an isolated pair of neutral As and Hf atoms, lowest electronic state found, classical scattering by the repulsive part of the potential, As striking Hf at rest, by laboratory energy
functional: scalar-relativistic r2SCAN
remark: not checked against measurements
nuclear stopping cross section (at 142 eV): 275 eV Å²
nuclear stopping cross section (at 426 eV): 527 eV Å²
nuclear stopping cross section (at 1420 eV): 991 eV Å²
nuclear stopping cross section (at 4259 eV): 1670 eV Å²

Si2Cl6 on the bare p(2×2)-reconstructed Ge(100) surface with buckled dimers, coverage 0.78 per nm², reacted: split into Si2Cl5 (on Ge) and Cl (on Ge), 1 Si-Cl bond opened
functional: r2SCAN+rVV10
remark: this method missed its lab check; other products may be lower
reactive adsorption energy from the gas (negative if exothermic): -1.98 eV

NiSi (nickel monosilicide) in No. 62, free-standing 0.67 nm thick (010) film, 4 atomic layers, with 3.5 F atoms/nm² adsorbed in an ordered layer on the top face, 300 K, current along [100], by projection on atomic spheres
functional: DFT-r2SCAN
share of the ballistic conductance (on the adsorbed F): 0.6 %
share of the ballistic conductance (layer 1 from the top, Ni/Si): 24.0 %
share of the ballistic conductance (layer 2 from the top, Ni/Si): 21.8 %
share of the ballistic conductance (layer 3 from the top, Ni/Si): 23.2 %
share of the ballistic conductance (layer 4 from the top, Ni/Si): 30.4 %

1T-hafnium disulphide in No. 164, Zn_i, with the pure elements as reservoirs
functional: rev-vdW-DF2 with HSE06 band edges
remark: a lower state may be missing; not checked against measurements
formation energy with Fermi level in mid gap: -0.59 eV
most stable charge with Fermi level in mid gap: 2 e

gaseous dichlorodioxomolybdenum (MoO2Cl2), Mo atom (bonded to 2 O and 2 Cl), isolated molecule
functional: RPBE ΔSCF on r2SCAN+rVV10 geometries
remark: its lab check passed, but lacked some of these elements; functionals disagree widely; less sure for a transition metal in a compound
core-level Mo 3d5/2 binding-energy shift (relative to Mo bonded to 6 C in gaseous hexacarbonylmolybdenum): 4.44 eV

amorphous In-Ga-Zn-O (In:Ga:Zn = 1:2:1), O atom (neighbours Ga at 1.84 Å (which has 5 O), Ga at 1.89 Å (5 O), In at 2.13 Å (6 O); 2.68 Å from the defect) at an O vacancy holding two H (charge 0; as two H on metals; the missing O was bonded to 1 Ga and 3 Zn; nearest metals Zn at 1.7 Å, Zn at 1.9 Å, Zn at 1.9 Å, Ga at 2.4 Å and In at 3.5 Å)
functional: HSE06 on r2SCAN geometries
remark: such values missed their lab check; a learned potential made the glass; includes a lasting rearrangement of the glass
quadrupole coupling C_Q of ¹⁷O: 4.03 MHz
field-gradient asymmetry η: 0.81

a rearranged form of bare β-Ga2O3(010), after adsorbing 15.3 HCl per nm², 1.37 nm² cell
functional: r2SCAN+rVV10
remark: a rebuilt layer, which a real surface needn't reach
mean Bader charge (added H bonded to 1 O): 0.63 e
mean H-O bond length (added H bonded to 1 O): 0.996 Å

symmetric Σ5 [001] tilt grain boundary on the (310) plane of CsCl-type NiAl containing Co in place of Ni, 3.86 solute atoms per nm²
functional: r2SCAN + Landauer transport
remark: this method missed its lab check on pure metals' clean boundaries; the solute hardly binds there; the solute's site lies off the boundary plane; what a magnetic solute adds depends strongly on the functional; the functionals differ on the solute's moment; may not be converged
specific resistance added to the clean boundary's: 0.23 fΩ m²
specific resistance: 0.805 fΩ m²
mean electron reflection probability: 44.6 %
Landauer conductance per area: 0.5542 ×10¹⁵ S/m²

CuTiGe in No. 62, r2SCAN structure, axes b < a < c
functional: LAK + Boltzmann transport with a constant mean free path
remark: the same calculation in r2SCAN missed its lab check
ordinary weak-field Hall coefficient at 295 K (negative if electron-like) (field along a): 1.20 ×10⁻¹⁰ m³/C
ordinary weak-field Hall coefficient at 295 K (negative if electron-like) (field along b): 4.64 ×10⁻¹⁰ m³/C
ordinary weak-field Hall coefficient at 295 K (negative if electron-like) (field along c): 1.42 ×10⁻¹⁰ m³/C
ordinary weak-field Hall coefficient at 295 K (negative if electron-like) (averaged over directions): 2.42 ×10⁻¹⁰ m³/C

amorphous SiO2 surface with an OH density of 4.1 nm⁻², reaction [C6H4N3]* + HfCl4 → Cl* + [C6H4N3]HfCl3 at a full inhibitor layer of benzotriazole (bound by benzotriazole + OH* → C6H4N3* + H2O; 2.1 per nm²), 1.45 nm² cell
functional: optB88-vdW//r2SCAN+rVV10
remark: not checked against measurements; one patch of a glass that a learned potential made; the slab has a lower form
reaction energy (from the separated reactants to the adsorbed products): -0.18 eV
reaction energy (from the separated reactants to the separated products): 0.76 eV

a-InGaO (In:Ga = 1:1), O atom (neighbours Ga at 1.82 Å (which has 4 O), Ga at 2.05 Å (5 O), In at 2.19 Å (5 O); 2.48 Å from the defect) at an O vacancy holding one H (charge -1; as H on metal; the missing O was bonded to 1 In and 2 Ga; nearest metals In at 1.5 Å, Ga at 1.7 Å, Ga at 2.7 Å, Ga at 3.5 Å and In at 3.7 Å)
functional: r2SCAN ΔSCF
remark: not checked against measurements; a learned potential made the glass; metals trap two of the electrons, and in HSE06 such forms are almost never as stable as charge +1; without the cell's charged background, about 0.2 eV higher per unit of positive charge
core-level O 1s binding-energy shift (relative to its element's mean in the defect-free film): -0.59 eV

CoAl(110) slab with one Hf atom substituted at the Co site 4.1 Å below its Al/Co-terminated surface
functional: RPBE on rescaled rev-vdW-DF2 geometries
remark: the same calculation in rev-vdW-DF2 missed its lab check on pure metals
substitution energy (Hf taken from solid Hf, Co returned to ferromagnetic solid Co): 2.44 eV

Si–N bond-breaking reaction between H3PO4 and Si(NHSiH3)2F-NHSiH3 (silicon nitride in the cluster approximation) under aqueous conditions, 3 further explicit waters, etchant at 1 mol/L, associative path
functional: B3LYP-D4/C-PCM
remark: this method missed its lab check; ωB97M-V's Si-N barriers are far below those from measured etch rates
Gibbs energy rise at 25 °C (between the two points that set ωB97M-V's barrier): 44.2 kJ/mol

zircon (ZrSiO4), W_i, with the pure elements as reservoirs
functional: DFT-HSE06
remark: a lower state may be missing; a hybrid suits this metal reservoir poorly; not checked against measurements
formation energy with Fermi level at valence band top (charge 0): 8.89 eV
formation energy with Fermi level at valence band top (charge -1): 14.17 eV
formation energy with Fermi level at valence band top (charge -2): 19.51 eV
formation energy with Fermi level at valence band top (charge -4): 31.48 eV

ion-pair production in the gas phase (e + TiCl4 → TiCl3⁺ + Cl⁻ + e)
functional: r2SCAN-D4//ωB97X-D3(BJ)
remark: not checked against measurements
thermochemical threshold energy at 0 K: 9.25 eV

bixbyite indium(III) oxide in No. 206, B_In, on the 24d site with 6 O neighbours at a mean 2.19 Å, with the pure elements as reservoirs
functional: rev-vdW-DF2 with HSE06 band edges
remark: not checked against measurements
formation energy with Fermi level in mid gap: 0.14 eV
most stable charge with Fermi level in mid gap: 0.00 e

amorphous HfO2 surface with an OH density of 6.7 nm⁻², reaction O-H* + Ru(chd)(CO)3 → O-Ru(CO)3(chd·H)* (Ru(chd)(CO)3 = tricarbonyl(1,3-cyclohexadiene)ruthenium), 1.19 nm² cell
functional: optB88-vdW//r2SCAN+rVV10
remark: not checked against measurements; includes a surface proton's move; one patch of a glass that a learned potential made
reaction energy (from the separated reactants to the adsorbed products): 0.46 eV

reaction Ti(cyclo[CCHCHCHCH])(CH3)2(Cp)* → Ti(CH3)2(Cp)* + cyclo[CCHCHCHCH]* on Si-terminated C54-TiSi2(111)
functional: rev-vdW-DF2
remark: this method puts whole depositions too far uphill; the surface itself rearranges
reaction energy (each species adsorbed separately): 0.24 eV

amorphous InGaZnO4 of low density (4.75 g/cm³), In atom (bonded to 5 O and 1 H; to 6 O without the defect; 2.00 Å from the defect) at an O vacancy holding two H (charge 0; as two H on metals; the missing O was bonded to 2 In, 1 Ga and 1 Zn; nearest metals Zn at 2.0 Å, Ga at 2.4 Å, In at 2.5 Å, In at 2.5 Å and Ga at 3.3 Å)
functional: HSE06 on r2SCAN geometries
remark: such values missed their lab check, which had only other elements; a learned potential made the glass
quadrupole coupling C_Q of ¹¹⁵In: -196 MHz

amorphous In-Ga-Zn-O (In:Ga:Zn = 10:1:1), O atom (bonded to 3 In; 2.93 Å from the defect) at an O vacancy holding one H (charge +1; as H on metal; the missing O was bonded to 3 In; nearest metals In at 1.8 Å, In at 2.2 Å, In at 2.3 Å, In at 3.2 Å and In at 3.6 Å)
functional: DFT-r2SCAN
remark: such values missed their lab check; a learned potential made the glass
quadrupole coupling C_Q of ¹⁷O: 5.84 MHz
field-gradient asymmetry η: 0.36

beta-Si3N4 in P63/m, Os on Si's site, net spin 2 μB at charge +2 and 1 μB at charge +1
functional: DFT-r2SCAN
remark: the spin is unsure; one charge would lose its carrier to a band
mass-weighted displacement ΔQ between the charge states (+2/+1): 0.76 amu^½ Å
largest displacement of an atom between the charge states (+2/+1): 0.04 Å

the reaction CHCHC(O)CCHC* → CCHC(O)CCHC* + H* on Mo(110)
functional: harmonic transition-state theory on RPBE//rev-vdW-DF2
log10 of the forward rate constant in s⁻¹ (200 °C): 4.7
log10 of the forward rate constant in s⁻¹ (300 °C): 6.2
log10 of the forward rate constant in s⁻¹ (400 °C): 7.2
log10 of the backward rate constant in s⁻¹ (300 °C, per site at unit coverages): 2.4

acid dissociation [Pt(OH)2(H2O)2] ⇌ [Pt(OH)3(H2O)]⁻ + H⁺ in water
functional: ωB97M-V/SMD//B3LYP-D4 with 12 explicit outer waters
remark: this method missed its lab check; the method's mean absolute error on like measurements is 1.6 log units
pKa at 25 °C: 8.1
standard Gibbs energy of reaction at 25 °C: 46.1 kJ/mol

a-SiBCN containing 8 at.% H (Si28B24N54C8H10 cell), reaction Si-N + H2 → Si-H + H-N of one molecule with one Si-N bond, at one 1.9 Å bond picked for a low product, with the attacked Si bonded to 3 N and 1 C, and the leaving N to 1 B and 2 Si at angles of 103° and 154° to the bond
functional: r2SCAN+rVV10
remark: this method missed its lab check on reaction energies; the glass is a bond-switching model; other bonds change too; this glass's gap and easiest reactions may be those of defects
reaction energy (from the free gas and the empty glass, negative if favourable): -1.77 eV